Computed values

* beta-trisilicon tetranitride, H interstitial, spin state with total moment 1 μB for defect charge 0 and 0 μB for defect charge -1, metastable form of the defect at charge 0: DD-r2SCAN (remark: one charge is never the lowest (negative U); such barriers missed their lab check, and real ones can be far lower) E_b,n (classical, CC diagram, q = 0 before capture) 1.14 eV, Marcus electron-capture barrier, q = 0 1.04 eV, nonradiative hole capture barrier in the Marcus approximation, charge state -1 before capture 0.08 eV
* Pt(CO)2 + H2O dissociation channel of the isolated Pt(CO)2(OH2) molecule: CCSD(T)//ωB97X-D3(BJ) (remark: not checked against measurements) bond dissociation energy D_0 0.04 eV
* gas-phase reaction As(NMe2)3 + H2O → As(NMe2)2(OH) + HNMe2: ωB97M-V//PBE0-D3(BJ) (remark: not checked against measurements) reaction enthalpy change, ΔH_rxn (298 K) -18.7 kJ mol⁻¹, reaction Gibbs energy, Δ_rG, at T = 298 K and p = 1 bar -28 kJ mol⁻¹, reaction Gibbs energy, Δ_rG, at T = 500 K and p = 1 bar -35 kJ mol⁻¹, reaction Gibbs energy, Δ_rG, at T = 700 K and p = 1 bar -42 kJ mol⁻¹
* aqueous [Fe(NH3)5(H2O)]³⁺ ion, S = 1/2 state in an octahedral environment: B3LYP-D4/C-PCM with no outer waters highest normal-mode frequency (harmonic) 3799 1/cm
* gallium zinc oxide (amorphous, 2 Ga per 1 Zn), O atom (bonded to 4 Ga; 3.69 Å from the defect) at an O vacancy (charge +2; the missing O was bonded to 3 Ga; nearest metals Ga at 2.0 Å, Ga at 2.2 Å, Ga at 2.4 Å, Zn at 3.1 Å and Ga at 3.1 Å): HSE06 on r2SCAN geometries (remark: such values missed their lab check; a learned potential made the glass) nuclear quadrupole coupling constant C_Q of ¹⁷O 3.05 MHz
* H-MoSTe/MoSe2 heterobilayer with AbA BaB stacking (top layer Te-Mo-S from the bottom up), stacking sequence read from the bottom up, capital letters denote anions, lattice-matched by strain: HSE06-D3(BJ) on r2SCAN+rVV10 geometries (remark: not checked against measurements) potential step ΔV (upper minus lower vacuum) -1495.0 mV
* low-cristobalite SiO2 (101) facet terminated by single silanols at 4.9/nm², N atom (in C2H7NSi; bonded to 2 C and Si; accepting an H bond from O) of the adsorbed product of the step O-SiH(NMe2)2* + H → O-SiH(NMe2)* + HNMe2 (earlier: SiH(NMe2)3 binds at O-H and loses NMe2 as HNMe2), surface concentration Γ = 0.61 nm⁻²: r2SCAN ΔSCF on r2SCAN+rVV10 geometries (remark: not checked against measurements; the product may have lower forms) E_B(N 1s) − E_B(N 1s, N bonded to 2 C and Si in gas-phase SiH(NMe2)3) 1.04 eV, N 1s BE shift (initial-state only, vs. N bound to 2 C and Si in (Me2N)3SiH gas) 1.69 eV, final-state (screening) part of the N 1s shift (relative to N bonded to 2 C and Si in gaseous SiH(NMe2)3) -0.65 eV
* third transition state in the aqueous oxidation of the Ga-Sb bond of GaCl2(H2O)-SbH2 (a cluster model of GaSb) by Br2, 3 further explicit waters, etchant at 1 mol/L, multistep oxidation; at this point: Ga-Sb breaks: ωB97M-V/SMD//B3LYP-D4 Ga-Sb Wiberg bond order (bond to the leaving group) 0.38, IAO partial charge of the central Ga 0.94 e, q_IAO(leaving Sb) 0.69 e